Calculated properties

DFT-r2SCAN predicts that AlCu4Zn [C2/m] (remark: doubtful: it relaxed to a cell whose proportions differ from the given one's by over 8%) has an incompressibility of 145 GPa.

DFT-r2SCAN predicts that Sr2CN2H2 [P-3m1] has an incompressibility of 49 GPa.

DFT-PBEsol gives Lu3Ni2Pd [P4/mmm] an incompressibility of 108 GPa.

HSE06+D3(BJ) predicts that CCl2OS [P21/c] has an incompressibility of 7 GPa.

DFT-PBEsol gives IrTa7 [Pm-3] an incompressibility of 235 GPa.

DFT-PBEsol predicts that B2GaLaO6 [R-3] has an incompressibility of 156 GPa.

DFT-PBEsol gives LaPbRu [P4/nmm] an incompressibility of 69 GPa.

DFT-PBEsol predicts that In5Y3 [Cmmm] has an incompressibility of 63 GPa.

PET-OMat-S (machine-learned potential) predicts that Al5Co2Ir2Rh [C2/m] has an incompressibility of 195 GPa.

PET-OMat-S (machine-learned potential) gives Au5NiSb [P4/mmm] an incompressibility of 105 GPa.

PET-OMat-S (machine-learned potential) predicts that Al2CNd2Ru2 [C2/m] has an incompressibility of 92 GPa.

PET-OMat-S (machine-learned potential) gives H6NaPrRu [P4/nmm] an incompressibility of 39 GPa.

DFT-HSE06 gives ordered Ta0.4Nb0.6 [I4/mmm] an incompressibility of 190 GPa.

PET-OMat-S (machine-learned potential) gives HfIrSb [P-42m] an incompressibility of 144 GPa.

MACE-MPA-0 (machine-learned potential) predicts that MnAu5 [Cmmm] has an incompressibility of 125 GPa.

MACE-MPA-0 (machine-learned potential) gives CuIn4O8Sc [F-43m] an incompressibility of 121 GPa.

DFT-r2SCAN gives C2CsCu [P42/mmc] an incompressibility of 30 GPa.

DFT (LDA) predicts that AsNi5V [P4/mmm] has an incompressibility of 216 GPa.

PET-OMat-S (machine-learned potential) gives Au3Mn2Ni [Cmmm] an incompressibility of 135 GPa.

DFT-PBEsol gives CrLiSe2 [R-3m] an incompressibility of 56 GPa.

MACE-MPA-0 (machine-learned potential) gives Ba3P2O2S6 [P-3m1] an incompressibility of 34 GPa.

PET-OMat-S (machine-learned potential) predicts that B2 TiRu [Pm-3m] has an incompressibility of 206 GPa.

PET-OMat-S (machine-learned potential) gives Ta3W2CN4 [P3m1] (on the lattice of Ta3Zr2CN4) an incompressibility of 259 GPa.

PET-OMat-S (machine-learned potential) gives CuFeNaSeTe [P3m1] an incompressibility of 36 GPa.